DFT results

[r2SCAN ΔSCF] low-density non-crystalline InGaZnO₄ (mass density 4.75 g/cm³), In atom (neighbours O at 2.14, 2.17, 2.17, 2.22 and 2.52 Å; H at 1.83 Å; nearest metal Zn at 2.99 Å; 1.83 Å from the defect) at an O vacancy holding one H (charge -1; as H on metal; the missing O was bonded to 3 In; nearest metals In at 2.0 Å, In at 2.2 Å, In at 2.3 Å, Ga at 3.2 Å and Zn at 3.6 Å) (remark: not checked against measurements; a learned potential made the glass; it may ionize in a larger cell; metals trap two of the electrons, and in HSE06 such forms are almost never as stable as charge +1; without the cell's charged background, about 0.2 eV higher per unit of positive charge): In 3d XPS binding energy shift vs. the mean over In atoms in the defect-free film = 0.07 eV